First-principles data

| Crystal | System | Method | Remark | log10 of the ratio of the uptake rate on Mo(110) to that on SiOCH at 250 °C | log10 of the ratio of the uptake rate on Mo(110) to that on SiOCH at 400 °C |
|---|---|---|---|---|---|
| clean Mo(110) vs. SiOCH modelled as methylated a-SiO2 with 2.8 Si-CH3/nm² and 1.4 OH/nm² | initial uptake of MoCl5 after the inhibitor butanal (100 Pa; a layer with a one-molecule gap in each cell wherever it stays), precursor at 10 Pa | transition-state theory on r²SCAN+rVV10 (no better than guessing on published processes) | this method missed its lab check on sticking probabilities; first steps on ideal surfaces, not a film's selectivity; one patch of a glass that a learned potential made; the slab may have a lower form; this approach missed its lab check on selectivity; uptake on Mo(110) is rough | 3.3 | 3.7 |